{"formula": "β-gallium oxide", "sg": "C2/m, #12", "case": "phosphorus-on-oxygen substitution (PO), threefold-coordinated O site (two tetrahedral Ga neighbors), -1 charge state, P relaxed off-site", "xc": "DFT-PBEsol", "smallest eigenvalue of the on-site force-constant matrix of P [eV/Å²]": 11.2, "on-site force constant of P along the intermediate principal axis [eV/Å²]": 18.7, "largest eigenvalue of the on-site force-constant matrix of P [eV/Å²]": 25.1}
{"formula": "OH-terminated α-cristobalite SiO2(101) bearing 4.9 single Si–OH groups per square nanometer", "case": "Si atom (in C6H14NSi; bonded to N and 2 C, and to O of the surface) of the adsorbed product of the step O-H* + SiMe3(NC4H8) → O-SiMe2(NC4H8)* + CH4, θ = 0.61 nm⁻²", "xc": "PBEsol ΔSCF on r²SCAN+rVV10 geometries", "remark": "not checked against measurements; the product may have lower forms", "core-level Si 2p3/2 binding-energy shift (relative to Si bonded to N and 3 C in gaseous SiMe3(NC4H8)) [eV]": 1.20}
{"formula": "Mo(110) with 0.9 Cl/nm² on the terrace", "case": "etch step *MoO2Cl + *Cl → MoO2Cl2(g) (the Mo is an adatom, and takes Cl from the terrace), 1.12 nm^2 surface supercell", "xc": "r²SCAN+rVV10", "remark": "not checked against measurements; a higher saddle may lie on the way", "activation energy [eV]": 0.69, "reverse barrier from the adsorbed products [eV]": 0.03, "overall barrier including desorption (largest rise from any state to a later one) [eV]": 6.08}
{"formula": "amorphous InGaZnO4 (cooled at 3 K/ps)", "case": "O atom (bonded to 1 In, 2 Ga and 1 Zn; 2.99 Å from the defect) at an O vacancy holding one H (charge +1; as H on metal; the missing O was bonded to 3 Ga; nearest metals Ga at 1.6 Å, Ga at 2.1 Å, Ga at 2.7 Å, Ga at 2.8 Å and In at 3.3 Å)", "xc": "LAK on r²SCAN geometries", "remark": "such values missed their lab check; a learned potential made the glass; includes a lasting rearrangement of the glass", "¹⁷O quadrupolar coupling constant C_Q [MHz]": -2.28}
{"formula": "a free-standing (110) film of 8 cation layers cut from monoclinic (P21/c) ZrO2", "case": "with 1 NH3 taken up on each face per 39 Å² cell", "xc": "r²SCAN+rVV10", "remark": "not checked against measurements", "tensile surface stress along the 5.29 Å in-plane lattice vector (compression negative) [N/m]": -2.43, "surface stress in the in-plane direction orthogonal to the 5.29 Å edge of the surface cell (positive values tensile) [N/m]": 0.67, "shear surface stress abs(f12) (axis 1 along the 5.29 Å lattice vector) [N/m]": 0.02}
{"formula": "a-HfO2 with an areal fluorine density of 6.7×10¹⁴ cm⁻²", "case": "ligand transfer F* + AlCl(CH3)2 → Cl* + AlF(CH3)2, which hands Cl to a top Hf atom (originally bonded to 5 F and 1 O), 1.19 nm^2 surface supercell", "xc": "r²SCAN+rVV10", "remark": "one patch of a glass that a learned potential made; the surface is metastable, as it has a lower form", "Bader charge of the reacting Hf at the TS [e]": 2.78, "Bader charge of the reacting F at the TS [e]": -0.85, "Bader charge of the reacting Al at the TS [e]": 2.45, "Bader charge of the reacting Cl at the TS [e]": -0.78}
{"formula": "anatase TiO2 supercell of 8 formula units with 2 Ti replaced by Er and 1 O vacancy", "case": "lowest-energy configuration found, zero stress, space group P1, axes of the ideal anatase cell with a ≤ b", "xc": "r²SCAN+rVV10", "remark": "this method missed its lab check; the anatase cell is probably only metastable; the anatase cell is partly reconstructed", "soft-mode wavenumber along a [1/cm]": 515, "soft TO mode frequency for E ∥ b [1/cm]": 122, "frequency of the c-polarised soft phonon [1/cm]": 87, "fraction of the a-axis ionic permittivity due to the soft mode": 0.08, "soft-mode dielectric strength normalised to the sum over all polar phonons (E ∥ b)": 0.19, "soft-mode fraction of the ionic dielectric constant along c": 0.11}
{"formula": "Cr(CO)6 adsorbed on Si(100)-(2×1), with one OH and one H on each dimer, and every OH on the same side of the row", "case": "coverage 0.85 per nm², intact", "xc": "r²SCAN+rVV10", "remark": "the clean slab may have lower forms", "minimum H-bond length, surface O-H···O (H···acceptor distance) [angstrom]": 2.23}
{"formula": "gaseous BHMeCl⁺", "case": "doublet, cation of: chloro(methyl)borane", "xc": "ωB97X-D3(BJ)", "q_Hirshfeld(B) [e]": 0.31, "Hirshfeld net atomic charge of the lone H substituent at the central B [e]": 0.10, "Hirshfeld charge on the CH₃ ligand [e]": 0.35, "q_Hirshfeld(Cl) [e]": 0.24, "Hirshfeld spin population ρ_spin(B)": 0.21, "unpaired spin population on the terminal H of the central B from Hirshfeld analysis": 0.18}
{"formula": "amorphous Si3N4 with 4.3 NH2 and 4.3 NH per nm²", "case": "reaction C11H19O2* + H2 → Hthd + H* at a full inhibitor layer of 2,2,6,6-tetramethyl-3,5-heptanedione (enol) (bound by Hthd + NH2* → C11H19O2* + NH3; 1.7 per nm²), 1.16 nm² cell, gas at 10 Pa", "xc": "transition-state theory on r²SCAN+rVV10", "remark": "this method missed its lab check on layers' densities and losses; its edge-sharing tetrahedra may be unusually reactive; one patch of a glass that a learned potential made; the slab has a lower form", "EA (Arrhenius) for volatile product desorption at 250 °C [eV]": 0.68, "log10 of the prefactor of desorption of the gaseous product in s⁻¹ at 250 °C": 18.3, "log10(k_des/s⁻¹) of the gaseous product at 250 °C": 11.7}
{"formula": "transition state for formation of MoO2(SiCl3)Br and HBr from MoO2Br2 and SiHCl3 by homogeneous vapor-phase silylation", "case": "reaction path with spin multiplicity 1", "xc": "ωB97X-D3(BJ)", "r_H–Br (forming bond) [angstrom]": 1.53, "Mayer bond order of the incipient H···Br bond": 0.64}
{"formula": "o-phase Hf0.5Zr0.5O2 MIM stack (TiN(111) electrodes, O excess of 5.6 atoms nm⁻²)", "case": "N atom (bonded to 6 Ti at 2.06 to 2.16 Å; 1.0 Å into the electrode from the electrode's outer plane that the polarization points towards) in a stack", "xc": "PBEsol ΔSCF on r²SCAN geometries", "remark": "atoms' shifts narrowly missed their lab check; one small model of the interface; the oxide has a head-to-head domain wall", "N 1s BE (vs. EF, calibrated to one measured line) [eV]": 397.86, "N 1s binding energy shift relative to the average peak position in the electrode interior [eV]": 0.62, "initial-state N 1s binding-energy shift with respect to the average line position in the electrode interior [eV]": 0.49, "N 1s ΔBE (screening contribution, vs. electrode-interior average) [eV]": 0.13}
{"formula": "SrCu2Ga", "sg": "R-3m, #166", "xc": "r²SCAN+SOC", "remark": "not checked against measurements", "total EPC strength λ": 0.445, "transport e-ph coupling strength in the a direction, λtr,a": 0.466, "c-axis transport electron–phonon coupling constant": 0.555, "logarithmic mean phonon energy, ω_log [meV]": 10.0}
{"formula": "ruthenium", "sg": "P63/mmc, #194", "case": "freestanding 0.94-nm-diameter nanowire oriented along the [10-10] direction, temperature 300 K, axial current flow, 24 atoms in the 1D unit cell", "xc": "RPBE on rescaled r²SCAN geometries", "remark": "not checked against measurements; functionals differ widely on its moments", "ballistic conductance at E − EF = -0.2 eV [G₀]": 7.44, "ballistic conductance at E − EF = -0.1 eV [G₀]": 6.68, "ballistic conductance at E − EF = +0.1 eV [G₀]": 6.68, "ballistic conductance at E − EF = +0.2 eV [G₀]": 6.07}
{"formula": "gaseous C2F5I", "case": "name: pentafluoroiodoethane", "xc": "PBE0-D3(BJ)//ωB97X-D3(BJ)", "remark": "not checked against measurements", "adiabatic electron affinity (AEA) [eV]": 1.47, "negative-ion vertical detachment energy [eV]": 2.90}
{"formula": "CF3 adsorbed on bare RuAl(110)", "case": "coverage 1.00 per nm², intact", "xc": "rev-vdW-DF2", "remark": "at best metastable, as a reacted form is lower in r2SCAN+rVV10", "shortest bond from adsorbate C to surface Ru [angstrom]": 2.10}
{"formula": "the reaction ScBr3* + AlCl2* → AlBrCl2* + ScBr2* on Al/Sc-terminated Al3Sc(111)", "xc": "rev-vdW-DF2", "remark": "this method puts whole depositions too far uphill", "ΔE_rxn (species adsorbed separately) [eV]": 0.86}
{"formula": "a-SiO2 on (-201)-oriented β-Ga2O3", "case": "Si atom (bonded to 4 O at 1.60 to 1.63 Å; 6.1 Å into the amorphous SiO2 from the interface) in a stack", "xc": "DFT-HSE06", "remark": "one small model of the interface", "ground-state IAO charge of Si [e]": 1.83}
{"formula": "InP(110) + 12.2 F/nm² (adsorbed on the bare surface)", "case": "1.47 nm^2 surface supercell", "xc": "HSE06//r²SCAN+rVV10", "remark": "a rebuilt layer, which a real surface needn't reach; r2SCAN+rVV10 missed its lab check on level shifts", "change in the vacuum level from the unmodified surface, with potentials aligned deep in the slab [eV]": 0.87}
{"formula": "non-crystalline Al2O3 bearing 7.2 fluorine atoms per nm²", "case": "etch step HCl(g) → Cl (on 1 Al) + H (on 1 O) (HCl splitting its H-Cl bond, starting over Al and O), supercell cross-section 1.11 nm²", "xc": "r²SCAN+rVV10", "remark": "a surface atom is also pulled from its site; one patch of a glass that a learned potential made; the product has a lower form; the surface is metastable, as it has a lower form", "Δμz per cell (surface with adsorbed products − initial surface, z pointing out of the surface) [e Å]": -0.09}
{"formula": "gaseous Ti(NH2)4⁻", "case": "doublet, anion of: tetraamidotitanium", "xc": "ωB97X-D3(BJ)", "q_Hirshfeld(Ti) [e]": 0.33, "partial charge carried by each NH₂ moiety in the Hirshfeld scheme [e]": -0.33, "Hirshfeld spin population ρ_spin(Ti)": 0.89, "integrated Hirshfeld spin density on each amido ligand": 0.03}
{"formula": "one Sc atom on free-standing pristine monolayer 1T-PtS2", "xc": "rev-vdW-DF2 on r²SCAN+rVV10 geometries", "remark": "not checked against measurements; a trap on the path costs more to leave", "trans-sheet penetration energy barrier measured from the as-landed position [eV]": 0.56}
{"formula": "amorphous In-Zn-O with In:Zn = 1:5", "case": "O atom (bonded to 1 In and 3 Zn; 3.13 Å from the defect) at interstitial H (charge -1; as H on metal; nearest metals Zn at 1.7 Å, Zn at 1.7 Å, In at 2.7 Å, In at 3.0 Å and Zn at 3.0 Å)", "xc": "LAK on r²SCAN geometries", "remark": "such values missed their lab check; a learned potential made the glass; usually not the lowest form at this charge", "¹⁷O quadrupolar coupling constant C_Q [MHz]": -1.79}
{"formula": "second transition state in the aqueous cleavage of the Hf-O bond of HfF3-OSi(OH)3 (a cluster model of a silicate of Hf) by H2O2 (keeping its O-O bond)", "case": "3 further explicit waters, etchant at 1 mol/L, a path on which the metal first binds the new group; at this point: 2 H transfers", "xc": "ωB97M-V/SMD//B3LYP-D4", "Hf-O WBO (bond to leaving group)": 0.42, "IAO partial charge of the central Hf [e]": 1.88, "IAO partial charge of the leaving oxygen atom [e]": -0.94}